First-principles data

HSE06 gives the (Nb_Hf + Ca_Hf) complex in monoclinic HfO2 in #14 (remark: the host may rearrange around Ca_Hf–Nb_Hf(+1)) a total magnetic moment in charge state +1 of 0 μB.

HSE06 predicts that the (Mg_B + Be_B) complex in zinc blende BN has a total magnetic moment in charge state 0 of 2 μB, a total magnetic moment in charge state -1 of 1 μB and a total magnetic moment in charge state -2 of 0 μB.

HSE06 predicts that the (V_Al + Sr_La) complex in rhombohedral perovskite AlLaO3 has a total magnetic moment in charge state -4 of 0 μB.

HSE06 predicts that the (O_i + In_Si) complex in Si has a total magnetic moment in charge state +1 of 0 μB, a total magnetic moment in charge state 0 of 1 μB and a total magnetic moment in charge state -1 of 0 μB.

HSE06 predicts that the (Zn_Al + Ge_Al) complex in α-Al2O3 has a total magnetic moment in charge state +2 of 2 μB, a total magnetic moment in charge state +1 of 1 μB, a total magnetic moment in charge state 0 of 0 μB and a total magnetic moment in charge state -2 of 0 μB.

HSE06 gives the (O_i + N_Ge) complex in Ge a total magnetic moment in charge state +1 of 0 μB, a total magnetic moment in charge state 0 of 1 μB and a total magnetic moment in charge state -1 of 0 μB.

HSE06 predicts that O on F's site next to a vacancy of Ca in CaF2 in Fm-3m (remark: the host may rearrange around O_F–v_Ca(-1); O_F–v_Ca can rearrange into a lower defect; another spin is within 0.1 eV) has a total magnetic moment in charge state -1 of 0 μB.

HSE06 predicts that the (V_O + S_O) complex in monoclinic Ga2O3 (remark: S_O–v_O(+6) may not be converged; the host may rearrange around S_O–v_O(+6)) has a total magnetic moment in charge state +6 of 0 μB.

HSE06 gives the (Zn_Al + Mg_Al) complex in AlN a total magnetic moment in charge state 0 of 2 μB, a total magnetic moment in charge state -1 of 1 μB and a total magnetic moment in charge state -2 of 0 μB.

HSE06 gives the (H_i + H_i) complex in AlAs a total magnetic moment in charge state 0 of 0 μB.

HSE06 predicts that La_Zr in ordered Hf0.5Zr0.5O2 in #7 (alloy in an ordered configuration) (remark: the host may rearrange around La_Zr(+1)) has a total magnetic moment in charge state +1 of 2 μB.

HSE06 predicts that the (Mg_Si + B_Si) complex in 4H-CSi (remark: B_Si–Mg_Si can rearrange into a lower defect; another spin is within 0.1 eV) has a total magnetic moment in charge state 0 of 3 μB and a total magnetic moment in charge state -1 of 2 μB.

HSE06 gives the (Y_Hf + Si_Hf) complex in hafnon (HfO4Si) (remark: the host may rearrange around Si_Hf–Y_Hf(+1)) a total magnetic moment in charge state +1 of 2 μB.

HSE06 predicts that N on O's site next to N on O's site in cubic Y2O3 in Ia-3 (remark: N_O–N_O(+4) may not be converged; the host may rearrange around N_O–N_O(+4)) has a total magnetic moment in charge state +4 of 0 μB.

HSE06 predicts that Mg_Ti in tetragonal O3SrTi in #140 (remark: sensitive to the host's soft mode; the perfect host can distort, which the reference lacks; the host may rearrange around Mg_Ti(0)) has a total magnetic moment in charge state 0 of 0 μB.

HSE06 predicts that the (V_In + Mg_In) complex in InP (remark: Mg_In–v_In(0) can rearrange into a lower defect; the host may rearrange around Mg_In–v_In(0); Mg_In–v_In can rearrange into a lower defect) has a total magnetic moment in charge state 0 of 0 μB.

HSE06 predicts that the (Nb_Zr + Ga_Zr) complex in baddeleyite (O2Zr) has a total magnetic moment in charge state +1 of 1 μB, a total magnetic moment in charge state 0 of 0 μB, a total magnetic moment in charge state -1 of 1 μB and a total magnetic moment in charge state -2 of 2 μB.

HSE06 predicts that the (F_i + B_Si) complex in zinc blende Si0.5Ge0.5 (alloy in an ordered configuration) (remark: B_Si–F_i can rearrange into a lower defect) has a total magnetic moment in charge state -2 of 0 μB.

HSE06 predicts that the (Ge_Si + Ge_Si) complex in low quartz (O2Si) has a total magnetic moment in charge state 0 of 0 μB.

HSE06 predicts that the (Be_i + Be_Ga) complex in GaN has a total magnetic moment in charge state +1 of 0 μB.

HSE06 predicts that the (Sc_Mg + Na_Mg) complex in MgO has a total magnetic moment in charge state 0 of 0 μB.

HSE06 gives the (Te_P + S_P) complex in GaP a total magnetic moment in charge state +2 of 0 μB.

HSE06 gives the (V_O + P_Si) complex in O4SiZr in #141 (remark: another spin is within 0.1 eV) a total magnetic moment in charge state -1 of 0 μB.

HSE06 predicts that the (Si_N + Ge_Si) complex in β-N4Si3 (remark: Ge_Si–Si_N(+1) can rearrange into a lower defect; the host may rearrange around Ge_Si–Si_N(+1); Ge_Si–Si_N can rearrange into a lower defect) has a total magnetic moment in charge state +1 of 0 μB.